DFT results

Crystal  Symmetry  Method  Formation energy per atom [eV/atom]
NbMn2AlC2  P63/mmc  DFT (PBEsol)  -0.31
WIn₄O₅  P4/nmm  r2SCAN meta-GGA  -1.48
GaSi  P-1  r2SCAN meta-GGA  0.02
V₄Al₈BaO₁₇  P6₃/mmc  r²SCAN+U  -3.01